[optB88-vdW] PdTa [P4/nmm, no. 129]: density of states within about 0.4 eV of the Fermi level = 0.633 states/eV per atom
[r2SCAN] Zn2Pd9Mg [P4/mmm, no. 123], Hg-on-Zn substitution (Hg_Zn), 1 in every 8 substituted: density of states within about 0.4 eV of the Fermi level = 0.814 states/eV per atom
[PBEsol] ZnNiCoGe [F-43m, no. 216], neutral antisite Ge on the Ni sublattice (Ge_Ni), calculated in a cell of 32 atoms: density of states within about 0.4 eV of the Fermi level = 0.676 states/eV per atom, net spin moment of the cell = 0.000 μB, largest spin moment on one atom = 0.000 μB
[mBEEF] Ni2Ti4P3 [Amm2, no. 38], Ta-on-Ti substitution (Ta_Ti) (site 1 of 3), 1 in every 16 substituted: density of states within about 0.4 eV of the Fermi level = 0.529 states/eV per atom
[PBEsol] TiZr2Ge2 [P4/mbm, no. 127]: density of states within about 0.4 eV of the Fermi level = 0.841 states/eV per atom
[r2SCAN] NbTaN2 [P3m1, no. 156], O-on-N substitution (O_N) (site 3 of 8), 12.5% O doping: density of states within about 0.4 eV of the Fermi level = 0.256 states/eV per atom
[HSE06] Sc7Mg7P2Se12 [P1, no. 1], middle one of the dopant pairs: density of states within about 0.4 eV of the Fermi level = 0.409 states/eV per atom
[OFR2] Ta2NbWSi8 [P2/m]: density of states within about 0.4 eV of the Fermi level = 0.242 states/eV per atom